Calculated properties

gas-phase dissociation TMDSO → (CH3)2SiHOSi(CH3)2 + H, parent molecule: 1,1,3,3-tetramethyldisiloxane; ωB97M-V//ωB97X-D3(BJ) (remark: not checked against measurements); 0 K bond dissociation energy 4.06 eV
gas-phase dissociation AlCl(NHtBu) → Al(NHtBu) + Cl; r2SCAN-D4//ωB97X-D3(BJ) (remark: not checked against measurements); 0 K bond dissociation energy 3.67 eV
gas-phase dissociation Mo(NtBu)2H → Mo(NtBu)2 + H; PBE0-D3(BJ)//ωB97X-D3(BJ) (remark: not checked against measurements; a ground state's spin is unsure); 0 K bond dissociation energy 3.01 eV
the gas-phase dissociation AlI2 → AlI + I; ωB97M-V//ωB97X-D3(BJ) (remark: not checked against measurements); 0 K bond dissociation energy 1.44 eV
gas-phase dissociation GaMe2Br → GaMe2 + Br; CCSD(T)//ωB97X-D3(BJ) (remark: not checked against measurements); 0 K bond dissociation energy 4.14 eV
MoCl4(NH2) → MoCl4 + NH2 (gas phase); PBE0-D3(BJ)//ωB97X-D3(BJ) (remark: not checked against measurements); 0 K bond dissociation energy 2.11 eV
gas-phase dissociation GaMe(NHMe) → Ga(NHMe) + CH3; B2GP-PLYP-D3(BJ)//ωB97X-D3(BJ) (remark: not checked against measurements); 0 K bond dissociation energy 1.11 eV
reaction ReO2Br(g) → ReO2(g) + Br(g); r2SCAN-D4//ωB97X-D3(BJ) (remark: not checked against measurements); 0 K bond dissociation energy 4.21 eV
W(CO)5(OH2) → W(CO)5 + H2O (gas phase); B2GP-PLYP-D3(BJ)//ωB97X-D3(BJ) (remark: not checked against measurements); 0 K bond dissociation energy 0.97 eV
the gas-phase dissociation TiCl3(OtBu) → TiCl2(OtBu) + Cl; B2GP-PLYP-D3(BJ)//ωB97X-D3(BJ) (remark: not checked against measurements); 0 K bond dissociation energy 4.19 eV
reaction RuF3(NH2)(g) → RuF2(NH2)(g) + F(g); r2SCAN-D4//ωB97X-D3(BJ) (remark: not checked against measurements; a ground state's spin is unsure); 0 K bond dissociation energy 4.07 eV
gas-phase dissociation InMe(NH2) → InMe + NH2; ωB97M-V//ωB97X-D3(BJ) (remark: not checked against measurements); 0 K bond dissociation energy 1.64 eV
gas-phase dissociation Te(SiMe3)F → Te(SiMe3) + F; ωB97M-V//ωB97X-D3(BJ) (remark: not checked against measurements); 0 K bond dissociation energy 3.40 eV
the gas-phase dissociation IrO2I2 → IrOI2 + O; PBE0-D3(BJ)//ωB97X-D3(BJ) (remark: not checked against measurements); 0 K bond dissociation energy 3.38 eV
Ir(C2H4)(CO) → Ir(CO) + C2H4 (gas phase); r2SCAN-D4//ωB97X-D3(BJ) (remark: not checked against measurements); 0 K bond dissociation energy 1.78 eV
BH(NH2)2 → BH(NH2) + NH2 (gas phase); ωB97M-V//ωB97X-D3(BJ) (remark: not checked against measurements); 0 K bond dissociation energy 5.58 eV
the gas-phase dissociation GeCl3(NEt2) → GeCl3 + NEt2; PBE0-D3(BJ)//ωB97X-D3(BJ) (remark: not checked against measurements); 0 K bond dissociation energy 2.88 eV
reaction HfF2(g) → HfF(g) + F(g); ωB97M-V//ωB97X-D3(BJ) (remark: not checked against measurements; the spin-orbit correction may lower a closed shell slightly too much); 0 K bond dissociation energy 6.71 eV
reaction GaH2(NH2)(g) → GaH(NH2)(g) + H(g); r2SCAN-D4//ωB97X-D3(BJ) (remark: not checked against measurements); 0 K bond dissociation energy 3.37 eV
the gas-phase dissociation nBuSH → nPr + CH2SH, parent molecule: 1-butanethiol; B2GP-PLYP-D3(BJ)//ωB97X-D3(BJ) (remark: not checked against measurements); 0 K bond dissociation energy 3.41 eV
reaction TaCl5(AsH3)(g) → TaCl4(AsH3)(g) + Cl(g); B2GP-PLYP-D3(BJ)//ωB97X-D3(BJ) (remark: not checked against measurements); 0 K bond dissociation energy 3.78 eV
gas-phase dissociation BF3(thf) → BF2(thf) + F, thf: tetrahydrofuran; ωB97M-V//ωB97X-D3(BJ) (remark: not checked against measurements); 0 K bond dissociation energy 7.53 eV
RhF(OH) → RhF + OH (gas phase); ωB97M-V//ωB97X-D3(BJ) (remark: not checked against measurements); 0 K bond dissociation energy 3.30 eV
gas-phase dissociation AlH(iBu) → Al(iBu) + H; PBE0-D3(BJ)//ωB97X-D3(BJ) (remark: not checked against measurements); 0 K bond dissociation energy 2.08 eV